Computed values

PBE predicts that ordered Ba0.25Ca1.75ZnS3 in Pm has a Ca-site bond distance averaged over the first neighbor shell of 3.056 Å.